DFT results

| Formula | Case | Method | Remark | Most stable charge state over the full EF range of the a-InGaZn4O7 bandgap [e] |
|---|---|---|---|---|
| interstitial H near the interface of amorphous Al2O3 on amorphous InGaZn4O7 | 4.0 Å into the amorphous Al2O3 from interface 1, bonded to 1 O at charge +1, bonded to 2 Al at charge -1 | r2SCAN | one site in one model; shallow levels aren't counted | 1 |